Simulation summary

| Compound | System | Functional | Remark | Result |
|---|---|---|---|---|
| α-cristobalite SiO2(101) with 4.9 single silanols per nm² | reaction O-AlCl2* + H2O2 → O-AlCl(OOH)* + HCl (co-reactant's ligand exchange; following O-H* + AlCl3 → O-AlCl2* + HCl; the grafted Al is bonded to one O and one OH of the surface), 1.63 nm² cell | transition-state theory on HSE06-D3(BJ)//r2SCAN+rVV10 | r2SCAN+rVV10 missed its lab check on barriers; a higher saddle may lie on the way | log10 of the rate constant of crossing the barrier in s⁻¹ (from the adsorbed state, 400 °C) 2.9 |
| amorphous Al2O3 with 7.2×10¹⁴ OH/cm² | reaction O-H* + AlMe3 → O-AlMe2* + CH4 (first ligand exchange), 1.11 nm² cell | transition-state theory on r2SCAN+rVV10 | this method missed its lab check on barriers; one patch of a glass that a learned potential made | log10 of the rate constant of crossing the barrier in s⁻¹ (from the adsorbed state, 100 °C) 9.3; log10 of the rate constant of crossing the barrier in s⁻¹ (from the adsorbed state, 200 °C) 10.0; log10 of the rate constant of crossing the barrier in s⁻¹ (from the adsorbed state, 300 °C) 10.5; log10 of the rate constant of crossing the barrier in s⁻¹ (from the adsorbed state, 400 °C) 10.8 |
| β-Si3N4(0001) (OH: 6.0 nm⁻², NH: 6.0 nm⁻²) | etch step (*N)2(*NH)SiF + HF(g) + HF(g) → (*N)2SiF2···*NH2 + HF(g) (HF adding across the Si-N back bond (to *NH), with a second HF as the proton's relay), 1.50 nm² cell | transition-state theory on HSE06-D3(BJ)//r2SCAN+rVV10 | r2SCAN+rVV10 missed its lab check on barriers; a higher saddle may lie on the way; the products lie above the transition state; the surface is metastable, as it has a lower form | log10 of the rate constant of crossing the barrier in s⁻¹ (from the adsorbed state, 25 °C) -3.4 |
| hydroxylated wurtzite ZnO(0001) surface with a bridging OH density of 5.6 nm⁻² | reaction O-H* + O-InMe2* → (O)2InMe* + CH4 (later ligand exchange; following O-H* + InMe3 → O-InMe2* + CH4; the grafted In is bonded to one O and one OH of the surface), 1.08 nm² cell | transition-state theory on HSE06-D3(BJ)//r2SCAN+rVV10 | r2SCAN+rVV10 missed its lab check on barriers; may be largely strain; the polar slab has an unscreened field | log10 of the rate constant of crossing the barrier in s⁻¹ (from an intermediate, 100 °C) 0.6; log10 of the rate constant of crossing the barrier in s⁻¹ (from an intermediate, 200 °C) 3.2; log10 of the rate constant of crossing the barrier in s⁻¹ (from an intermediate, 300 °C) 4.9; log10 of the rate constant of crossing the barrier in s⁻¹ (from an intermediate, 400 °C) 6.1 |
| adsorbate-free monoclinic HfO2(-111) | reaction WF6 → WF5* + F* (dissociative adsorption), 1.31 nm² cell | transition-state theory on HSE06-D3(BJ)//r2SCAN+rVV10 | r2SCAN+rVV10 missed its lab check on barriers | log10 of the rate constant of crossing the barrier in s⁻¹ (from the adsorbed state, 100 °C) 8.9; log10 of the rate constant of crossing the barrier in s⁻¹ (from the adsorbed state, 200 °C) 9.7; log10 of the rate constant of crossing the barrier in s⁻¹ (from the adsorbed state, 300 °C) 10.3; log10 of the rate constant of crossing the barrier in s⁻¹ (from the adsorbed state, 400 °C) 10.6 |
| Si0.5Ge0.5(100) with each Si–Ge dimer capped by OH at Si and H at Ge, alternating sides along the row | etch step (*Ge)2(*GeH)Si(OH) + HF(g) + HF(g) → (*Ge)2(*GeH)SiF + HF(g) + H2O(g) (HF replacing OH, with a second HF as the proton's relay), at the Si that starts bonded to O at 1.66, Ge at 2.39, Ge at 2.39 and Ge at 2.46 Å, whose 1.66 Å bond breaks, 1.22 nm² cell | transition-state theory on HSE06-D3(BJ)//r2SCAN+rVV10 with a ωB97M-V cluster correction | r2SCAN+rVV10 missed its lab check on barriers; one random arrangement of the alloy | log10 of the rate constant of crossing the barrier in s⁻¹ (from the adsorbed state, 25 °C) -5.7; log10 of the rate constant of crossing the barrier in s⁻¹ (from the adsorbed state, 250 °C) 1.9; log10 of the rate constant of crossing the barrier in s⁻¹ (from the adsorbed state, 600 °C) 5.9 |
| clean Si(001)-2×1 | reaction SiH2Cl2(g) → SiHCl2* + H* (dissociative adsorption) at neighbouring atoms of two dimers in one row (bare Si and bare Si), 2.36 nm² cell | transition-state theory on rev-vdW-DF2//r2SCAN+rVV10 | r2SCAN+rVV10 missed its lab check on barriers; the path was followed in a higher electronic state | log10 of the rate constant of crossing the barrier in s⁻¹ (from the adsorbed state, 800 °C) 10.3; log10 of the rate constant of crossing the barrier in s⁻¹ (from the adsorbed state, 1000 °C) 10.6 |
| Ge(111), with one H on each top Ge atom | etch step (*Ge)SiH2Cl + HF(g) + H2O(g) → *GeH + H2O(g) + SiH2ClF(g) (HF breaking the last Si-Ge back bond, with H2O as the proton's relay), 1.25 nm² cell | transition-state theory on RPBE//r2SCAN+rVV10 | r2SCAN+rVV10 missed its lab check on barriers | log10 of the rate constant of crossing the barrier in s⁻¹ (from the adsorbed state, 25 °C) -6.8 |